tetragonal ZrMn4Pt15 (P4/mmm) | r²SCAN | electric field gradient V_zz at Zr -0.69 ×10²¹ V/m² | asymmetry parameter of the electric field gradient at Zr 0.00 | magnitude of e²qQ/h at the Zr site 2.92 MHz | highest ν_NQR(Zr) 0.876 MHz
tetragonal YRuAl5 (P4/mmm) | r²SCAN | electric field gradient V_zz at Y -2.36 ×10²¹ V/m² | asymmetry parameter of the electric field gradient at Y 0.00
MgZn2Al (Cmcm) | r²SCAN | electric field gradient V_zz at Mg 0.54 ×10²¹ V/m² | asymmetry parameter of the electric field gradient at Mg 0.57 | magnitude of e²qQ/h at the Mg site 2.58 MHz | highest ν_NQR(Mg) 0.733 MHz | electric field gradient V_zz at Zn -3.18 ×10²¹ V/m² | asymmetry parameter of the electric field gradient at Zn 0.06
monoclinic Na2LiB5P2O14 (P21/m) | r²SCAN | electric field gradient V_zz at Li -0.115 ×10²¹ V/m² | asymmetry parameter of the electric field gradient at Li 0.15 | magnitude of e²qQ/h at the Li site 0.112 MHz | highest ν_NQR(Li) 0.056 MHz | electric field gradient V_zz at P -4.52 ×10²¹ V/m² | asymmetry parameter of the electric field gradient at P 0.20
K3La2ScTe6 (C2/m) | r2SCAN+rVV10 | electric field gradient V_zz at La 2.33 ×10²¹ V/m² | asymmetry parameter of the electric field gradient at La 0.01 | magnitude of e²qQ/h at the La site 11.6 MHz | highest ν_NQR(La) 2.49 MHz | electric field gradient V_zz at Sc -0.28 ×10²¹ V/m² | asymmetry parameter of the electric field gradient at Sc 0.07
monoclinic Sr2SnTe2S2 (P21/m) | r2SCAN+rVV10 | electric field gradient V_zz at Sn 5.28 ×10²¹ V/m² | asymmetry parameter of the electric field gradient at Sn 0.36 | electric field gradient V_zz at S 10.7 ×10²¹ V/m² | asymmetry parameter of the electric field gradient at S 0.18 | magnitude of e²qQ/h at the S site 18.0 MHz | highest ν_NQR(S) 9.02 MHz
monoclinic TlCuFeBr5 (C2/c) | r2SCAN+U+rVV10 | electric field gradient V_zz at Fe 13.4 ×10²¹ V/m² | asymmetry parameter of the electric field gradient at Fe 0.55
tetragonal Cs2RbTaPo4 (I-42m) | r2SCAN+rVV10 | electric field gradient V_zz at Po 9.15 ×10²¹ V/m² | asymmetry parameter of the electric field gradient at Po 0.10